Calculated properties

Within r2SCAN+U+rVV10, gamma-FeO(OH) (space group No. 36) is found to have a theoretical minimum direct band gap of 2.36 eV.